Computed values

| crystal | space group | theory | remark | ΔHf [eV/atom] | expt. |
|---|---|---|---|---|---|
| ordered Sn0.25Si0.75O2 | C2/m | DFT-PBEsol | doubtful: it includes the strain energy of another functional's geometry | -2.40 | - |
| CuLu2S4 | I4/mmm | DFT-PBEsol | - | -1.24 | - |
| Cu2AsBr | R3m | MACE-MPA-0 (machine-learned potential) | doubtful: it relaxed to a cell whose proportions differ from the given one's by over 8% | -0.05 | - |
| AlB2-type CaSi2 | P6/mmm | DFT-PBE | - | -0.24 | CaSi2 (R-3m): formation enthalpy -151.04 kJ/mol |
| Au7InO4 | C2/m | DFT-r2SCAN | - | -0.07 | - |
| K6CO | P-6m2 | DFT-r2SCAN | doubtful: it includes the strain energy of another functional's geometry | 0.34 | - |
| IrRu3 | Pmm2 | DFT-PBEsol | - | -0.05 | - |
| SbAsTa2O8 | P1 | DFT-PBEsol | - | -2.22 | - |